Simulation summary

PBEsol run on GaIn₂P₃ [I4̄m2], lattice parameters set to In₂GaAs₃ values (remark: doubtful: a control may not isolate what it is meant to, or may not be quite as described) finished: bulk modulus = 41 GPa